Calculated properties

* Ba₂PdGe in Amm2: r²SCAN energy of formation -0.66 eV per atom